* HgZnO$_{2}$ (mercury zinc oxide) in R$\bar{3}$m, conduction electrons: r2SCAN with spin–orbit coupling (remark: The undoped crystal's own electrons and holes change the coefficient by 10 μV/K or more up to 10¹⁸ per cm³ at 900 K, and the second set's often at heavier doping and lower temperature too. Those values hang on the gap, and on giving electrons and holes the same relaxation time. r2SCAN usually makes a gap too narrow. HSE06 gives these bands a gap of 2.28 eV) highest power factor over relaxation time (300 K) 8.8 ×10¹⁰ W/(m K² s), highest power factor over relaxation time (600 K) 30 ×10¹⁰ W/(m K² s), highest power factor over relaxation time (900 K) 59 ×10¹⁰ W/(m K² s)
* Ba$_{2}$NdNbO$_{6}$ (barium neodymium niobium oxide) in Fm$\bar{3}$m, conduction electrons: HSE Seebeck coefficient at 600 K (doping 1e+18 per cm³) -725 μV/K, Seebeck coefficient at 600 K (doping 1e+19 per cm³) -527 μV/K, Seebeck coefficient at 600 K (doping 1e+20 per cm³) -329 μV/K, Seebeck coefficient at 600 K (doping 1e+21 per cm³) -134 μV/K